Calculated properties

Compound, Symmetry, Functional, V/N [A^3/atom]
RuIr6Zn, P4/mmm, DFT (r2SCAN), 14
Au3Ge4, C2/m, DFT (r2SCAN), 20
Zr4RuCu, Cmmm, DFT (r2SCAN), 19
double perovskite Ba2CdWO6, -, DFT (r2SCAN), 15
Y4Sc2Zn3C3, C2/c, DFT (r2SCAN), 19
Cu2Au8In, C2/m, DFT (r2SCAN), 17
TaW, P4/nmm, DFT (r2SCAN), 17
BaZn2In, R3m, DFT (r2SCAN), 27